DFT results

Formula  Theory  Remark  Result
Mg₀.₀₆₂₅Cd₀.₉₃₇₅Se/ZnTe heterojunction, strained to GaSb (001)  HSE06+SOC  -  band offset CBM(ZnTe) − CBM(Cd₀.₉₃₇₅Mg₀.₀₆₂₅Se) 1.275 eV; band offset VBM(Cd₀.₉₃₇₅Mg₀.₀₆₂₅Se) − VBM(ZnTe) -0.816 eV; theoretical band gap of Mg0.0625Cd0.9375Se 1.500 eV; theoretical band gap of ZnTe 1.959 eV
Sr₀.₅Pb₀.₅Zr₀.₂₅Ti₀.₇₅O₃/PbZrO₃ heterojunction, strained to SrSnO₃ (001)  a dielectric-dependent hybrid+SOC  this method failed a lab check: barrier for electrons  band offset CBM(PbZrO₃) − CBM(Sr₀.₅Pb₀.₅Zr₀.₂₅Ti₀.₇₅O₃) 0.636 eV
Zn₀.₃₁₂₅Cd₀.₆₈₇₅S₀.₃₇₅Se₀.₆₂₅/Cd₀.₆₂₅Hg₀.₃₇₅S heterojunction, strained to InP (001)  HSE06+SOC  -  band offset CBM(Hg₀.₃₇₅Cd₀.₆₂₅S) − CBM(Zn₀.₃₁₂₅Cd₀.₆₈₇₅S₀.₃₇₅Se₀.₆₂₅) -0.549 eV; band offset VBM(Zn₀.₃₁₂₅Cd₀.₆₈₇₅S₀.₃₇₅Se₀.₆₂₅) − VBM(Hg₀.₃₇₅Cd₀.₆₂₅S) 0.131 eV; theoretical band gap of Zn₀.₃₁₂₅Cd₀.₆₈₇₅S₀.₃₇₅Se₀.₆₂₅ 1.787 eV; theoretical band gap of Cd0.625Hg0.375S 1.370 eV
In₀.₁₈₇₅Ga₀.₈₁₂₅As₀.₇₅P₀.₂₅/AlAs heterojunction, strained to In₀.₅Al₀.₅P (001)  HSE06+SOC  -  band offset CBM(AlAs) − CBM(In₀.₁₈₇₅Ga₀.₈₁₂₅As₀.₇₅P₀.₂₅) 0.193 eV; band offset VBM(In₀.₁₈₇₅Ga₀.₈₁₂₅As₀.₇₅P₀.₂₅) − VBM(AlAs) 0.491 eV; theoretical band gap of In₀.₁₈₇₅Ga₀.₈₁₂₅As₀.₇₅P₀.₂₅ 1.295 eV; theoretical band gap of AlAs 1.979 eV
Mg₀.₁₈₇₅Zn₀.₈₁₂₅Se/CdS heterojunction, strained to GaAs (001)  HSE06+SOC  -  band offset CBM(CdS) − CBM(Zn₀.₈₁₂₅Mg₀.₁₈₇₅Se) -0.887 eV; band offset VBM(Zn₀.₈₁₂₅Mg₀.₁₈₇₅Se) − VBM(CdS) 0.440 eV; theoretical band gap of Mg0.1875Zn0.8125Se 2.490 eV; theoretical band gap of CdS 2.043 eV
Al₀.₈₇₅In₀.₁₂₅N/Ga₀.₉₃₇₅Al₀.₀₆₂₅N heterojunction, strained to ZnO (0001)  HSE06+SOC  -  band offset CBM(Al₀.₀₆₂₅Ga₀.₉₃₇₅N) − CBM(In₀.₁₂₅Al₀.₈₇₅N) -0.618 eV; theoretical band gap of Al0.875In0.125N 4.152 eV; theoretical band gap of Ga0.9375Al0.0625N 3.141 eV
Zn₀.₆₂₅Mg₀.₃₇₅Se₀.₃₁₂₅Te₀.₆₈₇₅/CdSe heterojunction, strained to Zn₀.₈₇₅Cd₀.₁₂₅Te (001)  HSE06+SOC  -  band offset CBM(CdSe) − CBM(Zn₀.₆₂₅Mg₀.₃₇₅Se₀.₃₁₂₅Te₀.₆₈₇₅) -1.114 eV; band offset VBM(Zn₀.₆₂₅Mg₀.₃₇₅Se₀.₃₁₂₅Te₀.₆₈₇₅) − VBM(CdSe) 0.450 eV; theoretical band gap of Zn₀.₆₂₅Mg₀.₃₇₅Se₀.₃₁₂₅Te₀.₆₈₇₅ 2.033 eV; theoretical band gap of CdSe 1.369 eV
LaGaO₃/BaTiO₃ heterojunction, strained to SrTiO₃ (001)  a dielectric-dependent hybrid+SOC  this method failed a lab check: barrier for electrons  band offset CBM(BaTiO₃) − CBM(LaGaO₃) -2.249 eV
In₀.₄₃₇₅Al₀.₅₆₂₅P₀.₅Sb₀.₅/Al₀.₄₃₇₅In₀.₅₆₂₅As heterojunction, strained to InP (001)  HSE06+SOC  -  band offset CBM(In₀.₅₆₂₅Al₀.₄₃₇₅As) − CBM(In₀.₄₃₇₅Al₀.₅₆₂₅P₀.₅Sb₀.₅) -0.561 eV; band offset VBM(In₀.₄₃₇₅Al₀.₅₆₂₅P₀.₅Sb₀.₅) − VBM(In₀.₅₆₂₅Al₀.₄₃₇₅As) 0.360 eV; theoretical band gap of In₀.₄₃₇₅Al₀.₅₆₂₅P₀.₅Sb₀.₅ 1.494 eV; theoretical band gap of Al0.4375In0.5625As 1.293 eV
LaScO₃/AgNb₀.₅Ta₀.₅O₃ heterojunction, strained to PbTiO₃ (001)  a dielectric-dependent hybrid+SOC  this method failed a lab check: barrier for electrons  band offset CBM(AgTa₀.₅Nb₀.₅O₃) − CBM(LaScO₃) -2.816 eV
In₀.₈₇₅Al₀.₀₆₂₅Ga₀.₀₆₂₅Sb/InSb heterojunction, strained to InSb (001)  HSE06+SOC  -  band offset CBM(InSb) − CBM(In₀.₈₇₅Al₀.₀₆₂₅Ga₀.₀₆₂₅Sb) -0.027 eV; band offset VBM(In₀.₈₇₅Al₀.₀₆₂₅Ga₀.₀₆₂₅Sb) − VBM(InSb) 0.007 eV; theoretical band gap of In₀.₈₇₅Al₀.₀₆₂₅Ga₀.₀₆₂₅Sb 0.097 eV; theoretical band gap of InSb 0.077 eV
SrZr0.5Ti0.5O3/SrHfO3 on SrZr0.5Ti0.5O3(001)  a dielectric-dependent hybrid+SOC  this method failed a lab check: barrier for electrons  band offset CBM(SrHfO₃) − CBM(SrZr₀.₅Ti₀.₅O₃) 1.442 eV
Ga0.875Al0.125Sb/GaSb heterojunction, strained to Ga0.875Al0.125Sb (001)  HSE06+SOC  -  band offset CBM(GaSb) − CBM(Al₀.₁₂₅Ga₀.₈₇₅Sb) -0.070 eV; band offset VBM(Al₀.₁₂₅Ga₀.₈₇₅Sb) − VBM(GaSb) -0.063 eV; theoretical band gap of Ga0.875Al0.125Sb 0.711 eV; theoretical band gap of GaSb 0.579 eV
Ba0.5Sr0.5HfO3/La0.5Bi0.5ScO3 on Ba0.5Sr0.5HfO3(001)  a dielectric-dependent hybrid+SOC  this method failed a lab check: barrier for electrons  band offset CBM(La₀.₅Bi₀.₅ScO₃) − CBM(Ba₀.₅Sr₀.₅HfO₃) -0.907 eV
PbTi₀.₂₅Hf₀.₇₅O₃/PbSnO₃ heterojunction, strained to KTaO₃ (001)  a dielectric-dependent hybrid+SOC  this method failed a lab check: barrier for electrons  band offset CBM(PbSnO₃) − CBM(PbHf₀.₇₅Ti₀.₂₅O₃) -0.257 eV
β-Al0.5Ga1.5O3/β-Al1.25In0.25Ga0.5O3 on β-Al1.25In0.25Ga0.5O3(−201)  a dielectric-dependent hybrid+SOC  -  band offset CBM(β-Al₁.₂₅In₀.₂₅Ga₀.₅O₃) − CBM(β-Al₀.₅Ga₁.₅O₃) 0.420 eV; theoretical band gap of β-Al₀.₅Ga₁.₅O₃ 5.535 eV; theoretical band gap of β-Al₁.₂₅In₀.₂₅Ga₀.₅O₃ 6.013 eV
Ga₀.₃₁₂₅In₀.₆₈₇₅Sb/InSb heterojunction, strained to In₀.₈₁₂₅Al₀.₁₈₇₅Sb (110)  HSE06+SOC  a layer has next to no gap  band offset CBM(InSb) − CBM(In₀.₆₈₇₅Ga₀.₃₁₂₅Sb) 0.181 eV; band offset VBM(In₀.₆₈₇₅Ga₀.₃₁₂₅Sb) − VBM(InSb) -0.028 eV; theoretical band gap of Ga0.3125In0.6875Sb -0.040 eV; theoretical band gap of InSb 0.114 eV
Ba₀.₅Pb₀.₅Hf₀.₇₅Sn₀.₂₅O₃/Ca₀.₅Sr₀.₅ZrO₃ heterojunction, strained to Ba₀.₅Pb₀.₅Hf₀.₇₅Sn₀.₂₅O₃ (001)  a dielectric-dependent hybrid+SOC  this method failed a lab check: barrier for electrons  band offset CBM(Sr₀.₅Ca₀.₅ZrO₃) − CBM(Ba₀.₅Pb₀.₅Hf₀.₇₅Sn₀.₂₅O₃) 0.765 eV
Si0.0625Ge0.84375Sn0.09375/In0.0625Al0.625Ga0.3125As on Ge(110)  HSE06+SOC  this method failed a lab check: barrier for electrons  band offset CBM(In₀.₀₆₂₅Al₀.₆₂₅Ga₀.₃₁₂₅As) − CBM(Si₀.₀₆₂₅Ge₀.₈₄₃₇₅Sn₀.₀₉₃₇₅) 0.316 eV
In₀.₆₈₇₅Al₀.₃₁₂₅As₀.₇₅Sb₀.₂₅/In₀.₉₃₇₅Ga₀.₀₆₂₅As₀.₈₁₂₅Sb₀.₁₈₇₅ heterojunction, strained to GaSb (001)  HSE06+SOC  -  band offset CBM(In₀.₉₃₇₅Ga₀.₀₆₂₅As₀.₈₁₂₅Sb₀.₁₈₇₅) − CBM(In₀.₆₈₇₅Al₀.₃₁₂₅As₀.₇₅Sb₀.₂₅) -0.392 eV; band offset VBM(In₀.₆₈₇₅Al₀.₃₁₂₅As₀.₇₅Sb₀.₂₅) − VBM(In₀.₉₃₇₅Ga₀.₀₆₂₅As₀.₈₁₂₅Sb₀.₁₈₇₅) -0.066 eV; theoretical band gap of In₀.₆₈₇₅Al₀.₃₁₂₅As₀.₇₅Sb₀.₂₅ 0.605 eV; theoretical band gap of In₀.₉₃₇₅Ga₀.₀₆₂₅As₀.₈₁₂₅Sb₀.₁₈₇₅ 0.147 eV
CdS/Mg₀.₆₂₅Hg₀.₃₇₅S heterojunction, strained to ZnSe (001)  HSE06+SOC  -  band offset CBM(Hg₀.₃₇₅Mg₀.₆₂₅S) − CBM(CdS) 0.189 eV; band offset VBM(CdS) − VBM(Hg₀.₃₇₅Mg₀.₆₂₅S) 0.130 eV; theoretical band gap of CdS 2.041 eV; theoretical band gap of Mg0.625Hg0.375S 2.360 eV
KNbO₃/LaSc₀.₇₅Ga₀.₂₅O₃ heterojunction, strained to PrScO₃ (001)  a dielectric-dependent hybrid+SOC  this method failed a lab check: barrier for electrons  band offset CBM(LaGa₀.₂₅Sc₀.₇₅O₃) − CBM(KNbO₃) 3.309 eV
GaSb/In₀.₆₈₇₅Ga₀.₃₁₂₅As₀.₆₈₇₅Sb₀.₃₁₂₅ heterojunction, strained to InAs (001)  HSE06+SOC  -  band offset CBM(In₀.₆₈₇₅Ga₀.₃₁₂₅As₀.₆₈₇₅Sb₀.₃₁₂₅) − CBM(GaSb) -0.750 eV; band offset VBM(GaSb) − VBM(In₀.₆₈₇₅Ga₀.₃₁₂₅As₀.₆₈₇₅Sb₀.₃₁₂₅) 0.320 eV; theoretical band gap of GaSb 0.610 eV; theoretical band gap of In₀.₆₈₇₅Ga₀.₃₁₂₅As₀.₆₈₇₅Sb₀.₃₁₂₅ 0.180 eV
Ga₀.₄₃₇₅Al₀.₅₆₂₅Sb/Ga₀.₂₅Al₀.₇₅Sb heterojunction, strained to InAs (110)  HSE06+SOC  -  band offset CBM(Al₀.₇₅Ga₀.₂₅Sb) − CBM(Al₀.₅₆₂₅Ga₀.₄₃₇₅Sb) 0.044 eV; band offset VBM(Al₀.₅₆₂₅Ga₀.₄₃₇₅Sb) − VBM(Al₀.₇₅Ga₀.₂₅Sb) 0.080 eV; theoretical band gap of Ga0.4375Al0.5625Sb 1.162 eV; theoretical band gap of Ga0.25Al0.75Sb 1.286 eV
CaTiO₃/KTaO₃ heterojunction, strained to SrTiO₃ (001)  a dielectric-dependent hybrid+SOC  this method failed a lab check: barrier for electrons  band offset CBM(KTaO₃) − CBM(CaTiO₃) -0.227 eV
Ga₀.₅In₀.₅Sb/In₀.₃₇₅Al₀.₄₃₇₅Ga₀.₁₈₇₅Sb heterojunction, strained to In₀.₈₁₂₅Ga₀.₁₈₇₅Sb (001)  HSE06+SOC  a layer has next to no gap  band offset CBM(In₀.₃₇₅Al₀.₄₃₇₅Ga₀.₁₈₇₅Sb) − CBM(In₀.₅Ga₀.₅Sb) 0.428 eV; band offset VBM(In₀.₅Ga₀.₅Sb) − VBM(In₀.₃₇₅Al₀.₄₃₇₅Ga₀.₁₈₇₅Sb) 0.171 eV; theoretical band gap of Ga0.5In0.5Sb 0.001 eV; theoretical band gap of In₀.₃₇₅Al₀.₄₃₇₅Ga₀.₁₈₇₅Sb 0.600 eV
AlP₀.₄₃₇₅As₀.₅₆₂₅/GaAs heterojunction, strained to GaAs (110)  HSE06+SOC  -  band offset CBM(GaAs) − CBM(AlAs₀.₅₆₂₅P₀.₄₃₇₅) 0.044 eV; band offset VBM(AlAs₀.₅₆₂₅P₀.₄₃₇₅) − VBM(GaAs) -0.729 eV; theoretical band gap of AlP0.4375As0.5625 1.989 eV; theoretical band gap of GaAs 1.304 eV
Ga₀.₁₂₅Al₀.₈₇₅As/AlSb₀.₀₆₂₅As₀.₉₃₇₅ heterojunction, strained to GaAs (001)  HSE06+SOC  -  band offset CBM(AlAs₀.₉₃₇₅Sb₀.₀₆₂₅) − CBM(Al₀.₈₇₅Ga₀.₁₂₅As) -0.090 eV; band offset VBM(Al₀.₈₇₅Ga₀.₁₂₅As) − VBM(AlAs₀.₉₃₇₅Sb₀.₀₆₂₅) -0.097 eV; theoretical band gap of Ga0.125Al0.875As 1.965 eV; theoretical band gap of AlSb0.0625As0.9375 1.778 eV
β-AlGa₀.₅In₀.₅O₃/β-Ga₁.₅Al₀.₅O₃ heterojunction, strained to β-AlIn₀.₂₅Ga₀.₇₅O₃ (2̄01)  a dielectric-dependent hybrid+SOC  -  band offset CBM(β-Ga1.5Al0.5O3) − CBM(β-AlGa0.5In0.5O3) 0.083 eV; theoretical band gap of β-AlGa0.5In0.5O3 5.122 eV; theoretical band gap of β-Ga1.5Al0.5O3 5.459 eV
Ge/Al0.75Ga0.25As on GaAs(110)  HSE06+SOC  this method failed a lab check: barrier for electrons  band offset CBM(Al₀.₇₅Ga₀.₂₅As) − CBM(Ge) 0.151 eV
Mg₀.₆₈₇₅Cd₀.₃₁₂₅Te/Mg₀.₅₆₂₅Hg₀.₄₃₇₅Te heterojunction, strained to CdTe (001)  HSE06+SOC  -  band offset CBM(Hg₀.₄₃₇₅Mg₀.₅₆₂₅Te) − CBM(Cd₀.₃₁₂₅Mg₀.₆₈₇₅Te) -0.695 eV; band offset VBM(Cd₀.₃₁₂₅Mg₀.₆₈₇₅Te) − VBM(Hg₀.₄₃₇₅Mg₀.₅₆₂₅Te) -0.313 eV; theoretical band gap of Mg0.6875Cd0.3125Te 2.313 eV; theoretical band gap of Mg0.5625Hg0.4375Te 1.304 eV
BaTiO3/BiAl0.5Sc0.5O3 on BaTiO3(001)  a dielectric-dependent hybrid+SOC  this method failed a lab check: barrier for electrons  band offset CBM(BiAl₀.₅Sc₀.₅O₃) − CBM(BaTiO₃) 0.515 eV